DFT results

K2PbZrSe4 in P2/m, neutral Pb vacancy, 32-atom cell, from the pure elements by MACE-MPA-0 (machine-learned potential) -> defect formation energy 1.9 eV
Hf2MnFeIr2Al2 in P-4m2, In_Ir (site 1 of 2), 1 in 8 by PBEsol -> substitution energy 3.3 eV
LaPtAuSi2 in P4/nmm, (100) surface, 12.9 Å film by HSE06 (remark: doubtful: it includes the strain energy of another functional's geometry) -> surface energy 1.4 J/m2
Rb6Li2Ag4Bi3Sb in Cm by HSE06 -> mean distance from Bi to its 2 nearest neighbours 2.784 Å, mean distance from Sb to its 2 nearest neighbours 2.729 Å
Na2NiCrF7 in Imma, neutral F vacancy (next to 1 Cr and 1 Ni), 44-atom cell by HSE06 (remark: not the ground state) -> theoretical widest gap near the Fermi level 2.423 eV, theoretical gap between filled and empty levels 2.423 eV, net spin moment of the cell 19 μB, largest spin moment on one atom 2.837 μB
ScInN2 in Pmma by MACE-MPA-0 (machine-learned potential) -> bulk modulus 166 GPa
Ni2AgSi in P4/mmm, (110)-oriented surface, 5.8 Å film by SevenNet-l3i5 (machine-learned potential) -> surface energy 1.1 J/m2
In2AlN3 in P-3m1, (11-20)-oriented surface, 4.7 Å film by LDA -> theoretical band gap 0.0 eV
LaPSe in Pnma by HSE06 -> theoretical smallest direct gap 0.401 eV
FeCoAs4 in P2/m, Ge_As (next to 1 As, 2 Co and 1 Fe), 1 in 16 by r²SCAN (remark: doubtful: the average over energy may be far from the value at the Fermi level itself, and can even change the other way) -> density of states within about 0.4 eV of the Fermi level 0.209 states/eV per atom
La5CoAu2 in Pbam, (010)-oriented surface, 12.4 Å film by PBEsol -> surface energy 0.9 J/m2
TaIrSi in Pnma, (001)-oriented surface, 14.5 Å film by r²SCAN+D3(BJ) -> theoretical band gap 0.0 eV
Zr2Se in P63/mmc, Te_Se, 1 in 8 by LDA (remark: doubtful: it includes the strain energy of another functional's geometry) -> substitution energy 1.4 eV
BeZnSe2 in Pmc21 by LDA (remark: doubtful: it includes the strain energy of another functional's geometry) -> energy of formation -0.7 eV/atom
Cu4MnSe4 in I-42m by PET-OMat-S (machine-learned potential) -> bulk modulus 62 GPa
Zr3Pd2Al in P4/mmm by PBEsol -> lowest optical phonon at the zone centre (negative if imaginary) 76.48 cm⁻¹
CrRh2 in P63/mmc, (10-10)-oriented surface, 6.9 Å film by GAM (remark: doubtful) -> net moment 0.2 μB/atom
Al4NPAs2 in Pmm2 by r²SCAN -> energy of formation -0.7 eV/atom
MnAu2Ag6 in C2/m, (001)-oriented surface, 12.1 Å film by HLE17 -> theoretical band gap 0.0 eV
MoWPt6Cu4 in I4/mmm by rev-vdW-DF2 -> theoretical band gap 0.0 eV
Zr2Ti2CrN5 in I4/mmm, neutral v_Zr, 50-atom cell, from the pure elements by r²SCAN+rVV10 -> defect formation energy 3.6 eV
YCu2Ga2 in P4/nmm by BEEF-vdW -> density of states within about 0.4 eV of the Fermi level 0.478 states/eV per atom
MgPd4In3 in I4/mmm, neutral v_Mg, 32-atom cell, from the pure elements by optB88-vdW (remark: doubtful: it includes the strain energy of another functional's geometry) -> defect formation energy 1.9 eV
MgNi5Te6 in P-31m by PBEsol+DMFT -> largest lasting moment of a d shell in the paramagnet 0.173 μB, largest instantaneous moment of a d shell 0.991 μB, mass enhancement of the quasiparticles 1.402
ZrAu3Al2 in P63/mmc, Pt_Au (11-fold site), 1 in 18 by MACE-MPA-0 (machine-learned potential) -> substitution energy -1.2 eV
LuSBr in Pmmn by HSE06+D3(BJ) -> theoretical widest gap near the Fermi level 3.805 eV, theoretical gap between filled and empty levels 3.805 eV
Ti2Ru4PtAl3 in R3m, neutral v_Ru (site 2 of 4), 30-atom cell by r²SCAN+SOC -> density of states within about 0.4 eV of the Fermi level 0.370 states/eV per atom
Sr2MnNi3Ge4 in C222, Zn_Ni (5-fold site), 1 in 9 by optPBE-vdW -> density of states within about 0.4 eV of the Fermi level 0.613 states/eV per atom, spin polarisation near the Fermi level 0.98 %, net spin moment of the cell 8.012 μB, largest spin moment on one atom 3.030 μB
cubic Mg2Ge, Be_Mg, 1 in 32 by SevenNet-0+D3(BJ) (machine-learned potential) -> substitution energy 1.3 eV
ZrOTe in P4/nmm, atomically thin sheet, 2 layers by r²SCAN+rVV10 -> mean electron mass 1.02 m_e
Sc3Ga, (10-10) film, about 11 Å thick, with Fe for the outermost Sc by PBEsol+DMFT -> largest lasting moment of a d shell in the paramagnet 2.273 μB, largest instantaneous moment of a d shell 2.575 μB
K2AgAuS2 in C2/m, (010)-oriented surface, 12.6 Å film by PBEsol -> surface energy 0.2 J/m2